bare Co(0001) substrate, ordered monolayer of the sulfonic acid C12H26O3S (R-SO3H → RSO3* + ½ H2, R = dodecyl), 3.81 molecules per nm², 1 per cell
functional: r2SCAN+rVV10 on rev-vdW-DF2 geometries
remark: not checked against measurements; uncertain by about 0.2 μB
change in the ferromagnetic slab's spin moment on coating: 0.4 μB per molecule